Computed values

PET-MAD-S 1.6 (machine-learned potential) gives tetraindium triselenide (In4Se3) [No. 58] (+5.4% shear strain between [010] and [001]) an energy relative to the unstrained cell of 6.002 meV/atom and a shear stress of 1.245 GPa.

DFT (PBEsol) predicts that Sn2Si5C [I-4] (+3.6% biaxial strain in the (001) plane) has an energy relative to the unstrained cell of 19.58 meV/atom and a mean in-plane stress, positive in tension of 4.056 GPa.

DFT (PBEsol) gives VPd4Au3 [No. 69] (-3% biaxial strain in the (001) plane, other dimensions held) (remark: doubtful) an energy relative to the unstrained cell of 39.74 meV/atom.

DFT (r2SCAN) gives 36H-silicon carbide (+4.5% uniaxial strain along [0001], other dimensions held) an energy relative to the unstrained cell of 34.81 meV/atom and a uniaxial stress, positive in tension of 22.98 GPa.

hybrid DFT (HSE06) gives Li2MgSiS4 [No. 82] (+2% biaxial strain in the (001) plane, other dimensions held) (remark: doubtful: two programs disagree under PBEsol) an energy relative to the unstrained cell of 4.156 meV/atom.

SevenNet-0 (machine-learned potential) predicts that vanadium monotelluride (VTe) [No. 63] (-1.2% uniaxial strain along [100]) (remark: doubtful: it relaxed to a cell whose proportions differ from the given one's by over 8%) has an energy relative to the unstrained cell of 0.592 meV/atom and a uniaxial stress, positive in tension of -0.690 GPa.

rVV10 gives C2H12F6N6Ti [No. 12] (-1.2% biaxial strain in the (001) plane) an energy relative to the unstrained cell of 0.661 meV/atom and a mean in-plane stress, positive in tension of -0.876 GPa.

MACE-MPA-0 (machine-learned potential) predicts that ordered GaAs0.2Sb0.8 [No. 82] (-0.75% biaxial strain in the (110) plane) has an energy relative to the unstrained cell of 0.851 meV/atom and a mean in-plane stress, positive in tension of -0.643 GPa.

DFT (PBEsol) predicts that scheelite strontium tungstate (-3% uniaxial strain along [110]) has an energy relative to the unstrained cell of 4.438 meV/atom and a uniaxial stress, positive in tension of -3.110 GPa.

PET-OMat-S (machine-learned potential) predicts that Sr2RuCuZn6 [No. 12] (+3% biaxial strain in the (001) plane) has an energy relative to the unstrained cell of 6.424 meV/atom and a mean in-plane stress, positive in tension of 1.562 GPa.

PET-OMat-S (machine-learned potential) gives AgHg2GaTe4 [I-42m] (-2.25% biaxial strain in the (001) plane, other dimensions held) an energy relative to the unstrained cell of 8.821 meV/atom and a mean in-plane stress, positive in tension of -1.951 GPa.

SG4 gives Zn4Hg3Se3Te4 [No. 160] (-1% biaxial strain in the (0001) plane) an energy relative to the unstrained cell of 1.526 meV/atom and a mean in-plane stress, positive in tension of -0.819 GPa.

PET-OMat-S (machine-learned potential) gives La4Sc4Ge4CN [No. 65] (+2.4% uniaxial strain along [100], other dimensions held) an energy relative to the unstrained cell of 7.017 meV/atom and a uniaxial stress, positive in tension of 3.982 GPa.

DFT (r2SCAN) gives In3GaPAs3 [No. 156] (-1.5% biaxial strain in the (0001) plane) an energy relative to the unstrained cell of 5.369 meV/atom and a mean in-plane stress, positive in tension of -2.176 GPa.

SevenNet-l3i5+D3(BJ) (machine-learned potential) gives Sb4Te3 [R-3m] (-0.75% biaxial strain in the (0001) plane) an energy relative to the unstrained cell of 0.520 meV/atom and a mean in-plane stress, positive in tension of -0.357 GPa.

DFT (r2SCAN) gives ilmenite-type lithium niobate [No. 148] (+3.6% shear strain between [1-100] and [0001]) an energy relative to the unstrained cell of 0.979 meV/atom and a shear stress of 0.811 GPa.

SevenNet-l3i5 (machine-learned potential) gives BaAg2Ge2 [I4/mmm] (+0.8% uniaxial strain along [100]) an energy relative to the unstrained cell of 0.256 meV/atom and a uniaxial stress, positive in tension of 0.419 GPa.

DFT (PBEsol) gives K3AsP2 [C2/c] (-0.8% uniaxial strain along [100]) an energy relative to the unstrained cell of -0.145 meV/atom and a uniaxial stress, positive in tension of 0.164 GPa.

PBEsol+D3(BJ) gives BiAs2Te3 [No. 164] (+3.6% shear strain between [1-100] and [0001]) an energy relative to the unstrained cell of 7.305 meV/atom and a shear stress of 2.372 GPa.

MACE-MPA-0 (machine-learned potential) predicts that K3TaSeTe3 [No. 160] (+1% uniaxial strain along [0001]) has an energy relative to the unstrained cell of 0.272 meV/atom and a uniaxial stress, positive in tension of 0.217 GPa.

rVV10 gives Sn2H2Cl4 [No. 14] (-1% biaxial strain in the (001) plane) an energy relative to the unstrained cell of 0.240 meV/atom and a mean in-plane stress, positive in tension of -0.155 GPa.

DFT (PBEsol) gives Co4Ni3Ga [I4/mmm] (+1% biaxial strain in the (001) plane, other dimensions held) (remark: doubtful) an energy relative to the unstrained cell of 3.077 meV/atom.

PET-MAD-S 1.6 (machine-learned potential) predicts that Nb2VN3 [R32] (+0.8% uniaxial strain along [1-100]) has an energy relative to the unstrained cell of 1.006 meV/atom and a uniaxial stress, positive in tension of 3.829 GPa.

DFT (r2SCAN) gives Ba3SrTaNbO9 [No. 156] (+3% biaxial strain in the (0001) plane) (remark: doubtful: two programs disagree under PBEsol) an energy relative to the unstrained cell of 15.64 meV/atom.